Calculated properties

trigonal Li2AgAl3Te6 (space group No. 157)
functional: PET-OMAD-S (machine-learned potential)
v_t (polycrystal): 1.525 km s⁻¹
Debye temperature (elastic): 172.6 K